bare Cu(111), surface Cu atom (bonded to 9 Cu, and to O of the adsorbate; level with the adsorbate-free surface's top heavy atom; one of 3 alike) beside intact adsorbed SO2, coverage 1.14 per nm² by r²SCAN on r²SCAN+rVV10 geometries => Bader charge of Cu (ground state) 0.18 e, Bader charge of Cu (with the core hole, counting its charge) 0.68 e, range of the initial-state Cu 2p3/2 shifts over the like atoms (highest less lowest) 0.23 eV